A bromine dopant on a selenium site (BrSe) (site 1 of 4) in NbMo₃S₄Se₄ in P3m1 (on 1 of 12 sublattice sites) was studied in PET-OMAD-S (machine-learned potential) (remark: doubtful: it includes the strain energy of another functional's geometry), where its substitution energy equals 0.7 eV.